{"formula": "GeLu2S2Si", "sg": "P-4m2, tetragonal", "xc": "GGA-PBEsol", "density of states within about 0.4 eV of the Fermi level [states/eV per atom]": 0.299, "highest zone-centre vibration of the computed cell [cm⁻¹]": 321.8, "energy of mixing from LuGeS and LuSiS in the P4/nmm structure [meV/atom]": 3.752}
{"formula": "CuAu3In8", "sg": "Pm-3m", "xc": "rMS-RPBEl", "density of states within about 0.4 eV of the Fermi level [states/eV per atom]": 0.313}
{"formula": "MoSe3", "sg": "Imma, orthorhombic", "xc": "MS-PBEl", "density of states within about 0.4 eV of the Fermi level [states/eV per atom]": 0.666}
{"formula": "Fe6IrRh2Au3", "sg": "C2/m", "xc": "GGA-PBEsol", "density of states within about 0.4 eV of the Fermi level [states/eV per atom]": 0.849, "spin polarisation near the Fermi level [%]": -25.92, "shear modulus (Hill average) [GPa]": 89.49, "Young's modulus (Hill average) [GPa]": 233.7, "highest zone-centre vibration of the computed cell [cm⁻¹]": 252.1, "largest spin moment on one atom [μB]": 2.892}
{"formula": "Ti6C5", "sg": "C2/m", "xc": "HSEsol", "density of states within about 0.4 eV of the Fermi level [states/eV per atom]": 0.219}
{"formula": "CLaSi2W2", "sg": "P4/mmm, tetragonal", "xc": "MS1", "density of states within about 0.4 eV of the Fermi level [states/eV per atom]": 0.419}
{"formula": "SSc6Se5", "sg": "P-62m, hexagonal", "xc": "GGA-PBEsol", "density of states within about 0.4 eV of the Fermi level [states/eV per atom]": 0.670, "shear modulus (Hill average) [GPa]": 53.71, "Young's modulus (Hill average) [GPa]": 135.1, "highest zone-centre vibration of the computed cell [cm⁻¹]": 281.9, "energy of mixing from ScS and ScSe in the P63/mmc structure [meV/atom]": 5.342, "Poisson's ratio (Hill average)": 0.258}
{"formula": "9R-BaO3Ru", "sg": "R-3m, rhombohedral", "case": "ε_[0001] = -1.6%, uniaxial", "xc": "SOGGA11", "density of states within about 0.4 eV of the Fermi level [states/eV per atom]": 0.578, "energy relative to the unstrained cell [meV/atom]": 2.412, "uniaxial stress, positive in tension [GPa]": -3.143}
{"formula": "Ag4InSn", "sg": "Amm2, orthorhombic", "xc": "BEEF-vdW", "density of states within about 0.4 eV of the Fermi level [states/eV per atom]": 0.275, "energy of mixing from Ag2In and Ag2Sn in the Cmcm structure [meV/atom]": -6.974}
{"formula": "TiMo2AlC2", "sg": "P63/mmc", "xc": "DFT-LDA", "density of states within about 0.4 eV of the Fermi level [states/eV per atom]": 0.446}
{"formula": "ZrTiV10", "sg": "C2/m", "xc": "HISS", "density of states within about 0.4 eV of the Fermi level [states/eV per atom]": 1.050}
{"formula": "CrMoTi", "sg": "Imma, orthorhombic", "xc": "r²SCAN", "density of states within about 0.4 eV of the Fermi level [states/eV per atom]": 0.640, "highest zone-centre vibration of the computed cell [cm⁻¹]": 385.9, "energy of mixing from TiCr2 and TiMo2 in the Fd-3m structure [meV/atom]": 28.02}
{"formula": "Au2SrZn2", "sg": "Fmmm, orthorhombic", "xc": "AM05", "density of states within about 0.4 eV of the Fermi level [states/eV per atom]": 0.420}
{"formula": "AuPbSb", "sg": "F-43m, cubic", "xc": "SCAN", "remark": "doubtful", "density of states within about 0.4 eV of the Fermi level [states/eV per atom]": 0.305}
{"formula": "AsPbSbZn", "sg": "Cc, monoclinic", "xc": "GGA-PBEsol", "density of states within about 0.4 eV of the Fermi level [states/eV per atom]": 0.168}
{"formula": "ordered Ge0.25Sn0.625Si0.125", "sg": "Cmm2, orthorhombic", "xc": "GGA-PBEsol", "density of states within about 0.4 eV of the Fermi level [states/eV per atom]": 0.147, "highest zone-centre vibration of the computed cell [cm⁻¹]": 334.8, "energy of mixing from GeSi3 and GeSn3 in the Cmme structure [meV/atom]": 42.15}
{"formula": "AgAl3AuSr", "sg": "P6_3/mmc, hexagonal", "xc": "HSE12", "density of states within about 0.4 eV of the Fermi level [states/eV per atom]": 0.231, "shear modulus (Hill average) [GPa]": 49.71, "Young's modulus (Hill average) [GPa]": 123.3, "highest zone-centre vibration of the computed cell [cm⁻¹]": 363.0, "energy of mixing from SrAg2Al3 and SrAu2Al3 in the P6/mmm structure [meV/atom]": -0.356, "Poisson's ratio (Hill average)": 0.241}
{"formula": "L10 IrNb", "xc": "HSE12s", "density of states within about 0.4 eV of the Fermi level [states/eV per atom]": 0.654}
{"formula": "FeLaO9Ru2Sr2", "sg": "P-3m1, trigonal", "xc": "r²SCAN", "density of states within about 0.4 eV of the Fermi level [states/eV per atom]": 0.186, "spin polarisation near the Fermi level [%]": -97.59, "highest zone-centre vibration of the computed cell [cm⁻¹]": 718.4, "largest spin moment on one atom [μB]": 3.855}
{"formula": "ordered Au2Te0.5Se0.5", "sg": "P4mm, tetragonal", "xc": "vdW-DF3-opt1", "density of states within about 0.4 eV of the Fermi level [states/eV per atom]": 0.065, "shear modulus (Hill average) [GPa]": 13.88, "Young's modulus (Hill average) [GPa]": 36.53, "elastic constant C11 [GPa]": 83.66, "elastic constant C12 [GPa]": 29.97, "elastic constant C13 [GPa]": 19.21}
{"formula": "FeMn", "sg": "Pmmn, orthorhombic", "xc": "r²SCAN", "density of states within about 0.4 eV of the Fermi level [states/eV per atom]": 1.170}
{"formula": "C2N4NbZr5", "sg": "Amm2, orthorhombic", "xc": "HSEsol", "density of states within about 0.4 eV of the Fermi level [states/eV per atom]": 0.423}
{"formula": "ordered Zr2Se0.75S0.25", "sg": "Imm2, orthorhombic", "xc": "r²SCAN", "density of states within about 0.4 eV of the Fermi level [states/eV per atom]": 0.554, "highest zone-centre vibration of the computed cell [cm⁻¹]": 281.1, "energy of mixing from Zr2S and Zr2Se in the P63/mmc structure [meV/atom]": 6.281}
{"formula": "Hf2Nb2NiPd", "sg": "P4mm", "xc": "rMS-RPBEl", "density of states within about 0.4 eV of the Fermi level [states/eV per atom]": 0.796}
{"formula": "MoVC", "sg": "I-42d", "xc": "mBEEF", "density of states within about 0.4 eV of the Fermi level [states/eV per atom]": 0.699}
{"formula": "Mg6Ga3Si2Ge", "sg": "C2", "xc": "BEEF-vdW", "density of states within about 0.4 eV of the Fermi level [states/eV per atom]": 0.226}
{"formula": "MoTa2Ti", "sg": "Immm, orthorhombic", "xc": "HSE", "density of states within about 0.4 eV of the Fermi level [states/eV per atom]": 0.868}
{"formula": "NiSn", "sg": "P6_3/mmc, hexagonal", "xc": "GGA-PBEsol", "density of states within about 0.4 eV of the Fermi level [states/eV per atom]": 0.509, "highest zone-centre vibration of the computed cell [cm⁻¹]": 263.9}
{"formula": "Ga2SbTe3Se", "sg": "Cm", "xc": "MVS", "density of states within about 0.4 eV of the Fermi level [states/eV per atom]": 0.432}
{"formula": "CoCu2Al3", "sg": "C2/m", "xc": "GGA-PBEsol", "density of states within about 0.4 eV of the Fermi level [states/eV per atom]": 0.382, "highest zone-centre vibration of the computed cell [cm⁻¹]": 352.5}
{"formula": "AuLa2", "sg": "Immm, orthorhombic", "xc": "BLYP", "density of states within about 0.4 eV of the Fermi level [states/eV per atom]": 1.764}
{"formula": "C2TaZr", "sg": "P-3m1, trigonal", "xc": "r²SCAN+rVV10", "density of states within about 0.4 eV of the Fermi level [states/eV per atom]": 0.237}